First-principles data

According to LDA, the calcium molybdenum oxide CaMoO$_{4}$ (I4$_{1}$/a) (lattice parameters set to SrMoO$_{4}$ values) has a harmonic mean of the directional hole effective masses of 2.298 m0. At the PBEsol level, rhombohedral KNbO$_{3}$ (under 4 GPa) (remark: doubtful) shows a harmonic mean of the directional hole effective masses of 1.435 m0. At the BLYP level, zincblende SiGe ((001) in-plane biaxial strain of -1%) shows a harmonic mean of the directional hole effective masses of 0.102 m0, an E(ε) − E(0) of 2.030 meV atom⁻¹ and a mean in-plane normal stress in the tension-positive convention of -1.368 GPa. At the r2SCAN level, vacancy-ordered double perovskite Cs2SnCl6 (Fm-3m) (remark: doubtful) shows a harmonic mean of the directional hole effective masses of 1.880 m0. At the LDA level, monoclinic ZrO2 (P21/c) (at 12 GPa) (remark: doubtful) shows a harmonic mean of the directional hole effective masses of 1.450 m0. According to r2SCAN, the magnesium zinc selenide MgZn$_{3}$Se$_{4}$ (I$\bar{4}$2m) has a harmonic mean of the directional hole effective masses of 0.345 m0. According to WC, zincblende AlP (F$\bar{4}$3m) has a harmonic mean of the directional hole effective masses of 0.335 m0. According to PBEsol, InGaAlP3 (Imm2) has a harmonic mean of the directional hole effective masses of 0.232 m0, a G$_{VRH}$ of 42.01 GPa, a VRH-averaged elastic modulus E of 107.0 GPa, a ν (Hill average) of 0.274 and a Vickers hardness H$_{V}$ from an empirical formula of 6.343 GPa. According to PBE, strontiofluorite (SrF$_{2}$) (remark: doubtful) has a harmonic mean of the directional hole effective masses of 2.285 m0. According to LAK, In$_{2}$AlP$_{2}$As (I$\bar{4}$m2) has a harmonic mean of the directional hole effective masses of 0.257 m0. At the vdW-DF-cx level, cristobalite-type BAsO$_{4}$ (I$\bar{4}$) (under 10 GPa) shows a harmonic mean of the directional hole effective masses of 2.610 m0. According to LAK, zinc-blende InP (F-43m) has a harmonic mean of the directional hole effective masses of 0.206 m0. Experimentally, it has a hole mass of 0.4 m_e (averaged). At the revPBE+D3(BJ) level, GeSiC$_{2}$ (P$\bar{4}$m2) (uniaxially strained by +0.5% along [001]) shows a harmonic mean of the directional hole effective masses of 0.426 m0. According to PBEsol, the mercury cadmium sulfide HgCd$_{2}$S$_{3}$ (P3m1) has a harmonic mean of the directional hole effective masses of 0.131 m0, a G$_{VRH}$ of 17.07 GPa, a VRH-averaged elastic modulus E of 46.85 GPa, a C11 of 90.50 GPa and a C12 of 50.06 GPa. At the PBEsol level, rhombohedral RbLaS2 (R-3m) shows a harmonic mean of the directional hole effective masses of 0.753 m0, a G$_{VRH}$ of 23.09 GPa, a VRH-averaged elastic modulus E of 58.26 GPa, a C11 of 80.20 GPa and a C12 of 25.23 GPa. According to PBEsol, ZrSiC$_{2}$ (P3m1) ([11$\bar{2}$0] axis strained by +2.4%, remaining dimensions unchanged) (remark: doubtful) has a harmonic mean of the directional hole effective masses of 0.303 m0. According to BLYP, cubic BAs (F$\bar{4}$3m) ((111) in-plane biaxial strain of +0.8%) has a harmonic mean of the directional hole effective masses of 0.235 m0, an E(ε) − E(0) of 1.738 meV atom⁻¹ and a mean in-plane normal stress in the tension-positive convention of 2.425 GPa. At the LDA level, LiSbTe2 (R-3m) shows a harmonic mean of the directional hole effective masses of 0.491 m0, a G$_{VRH}$ of 23.62 GPa, a VRH-averaged elastic modulus E of 58.85 GPa, a C11 of 76.74 GPa and a C12 of 21.40 GPa. At the PBE level, Al$_{2}$AsSb (P$\bar{4}$m2) shows a harmonic mean of the directional hole effective masses of 0.177 m0, a G$_{VRH}$ of 34.41 GPa, a VRH-averaged elastic modulus E of 86.24 GPa, a C11 of 109.4 GPa and a C12 of 22.27 GPa. According to GLLB-SC, the cadmium lead selenide CdPbSe$_{2}$ (P$\bar{4}$m2) has a harmonic mean of the directional hole effective masses of 0.733 m0. At the revPBE level, MgZnSSe (P3m1) (under 6 GPa) shows a harmonic mean of the directional hole effective masses of 0.511 m0. According to PBE, zincblende CdS (under 4 GPa) has a harmonic mean of the directional hole effective masses of 0.294 m0. As measured, CdS (P63mc) at ambient pressure has a hole mass of 0.81 m_e (300 K). At the PBEsol level, C (Fd-3m) (+1.6% biaxial strain in the (001) plane, other dimensions held) shows a harmonic mean of the directional hole effective masses of 0.322 m0, an E(ε) − E(0) of 8.362 meV atom⁻¹ and a mean in-plane normal stress in the tension-positive convention of 18.27 GPa. In the lab, unstrained C (diamond, Fd-3m) shows a hole mass of 0.75 m_e (300 K, density-of-states). According to MS2, the indium bromide InBr (Cmcm) (lattice parameters set to InI values) has a harmonic mean of the directional hole effective masses of 0.374 m0. At the LDA level, the gallium aluminum oxide GaAlO$_{3}$ (R3m) ((0001) in-plane biaxial strain of -1%) (remark: doubtful: it relaxed to a cell whose proportions differ from the given one's by over 8%) shows a harmonic mean of the directional hole effective masses of 0.779 m0, an E(ε) − E(0) of 3.255 meV atom⁻¹ and a mean in-plane normal stress in the tension-positive convention of -4.720 GPa. According to r2SCAN, halite (NaCl) has a harmonic mean of the directional hole effective masses of 1.328 m0. According to PBE, the gallium aluminum arsenide Ga$_{2}$AlAs$_{3}$ (I$\bar{4}$m2) has a harmonic mean of the directional hole effective masses of 0.135 m0. At the r2SCAN level, Tl2SiF6 (Fm-3m) shows a harmonic mean of the directional hole effective masses of 1.187 m0. At the PBE level, CaCN2 (R-3m) (-0.8% biaxial strain in the (0001) plane) shows a harmonic mean of the directional hole effective masses of 0.861 m0, an E(ε) − E(0) of 0.639 meV atom⁻¹ and a mean in-plane normal stress in the tension-positive convention of -0.873 GPa. According to PBE, the magnesium zinc telluride MgZnTe$_{2}$ (P6$_{3}$mc) has a harmonic mean of the directional hole effective masses of 0.285 m0. According to PBEsol, rock-salt BaS (Fm-3m) has a harmonic mean of the directional hole effective masses of 0.557 m0, a G$_{VRH}$ of 26.01 GPa, a VRH-averaged elastic modulus E of 65.79 GPa, a C11 of 104.7 GPa and a C12 of 17.66 GPa. According to SCAN, SiSe2 (P3221) has a harmonic mean of the directional hole effective masses of 1.077 m0.